1. Zr-doped monoclinic HfO2 (P21/c, 75% of cation sites) with the dopants successively filling adjacent cation planes perpendicular to the a axis of the polar phase, no external stress, supercell composition Zr24Hf8O64: r2SCAN+rVV10 Z*(Zr), mean 5.29 e, Z*(Hf), mean 5.19 e, Z*(O), mean -2.63 e
2. tetragonal (P42/nmc) ZrO2 with uncompensated vacancies on 3.12% of the O sites, clamped to the polar phase's (111) plane at +2% biaxial strain, in its own lowest orientation, Zr32O62 cell: r2SCAN+rVV10 Z*(Zr), mean 5.31 e, Z*(O), mean -2.74 e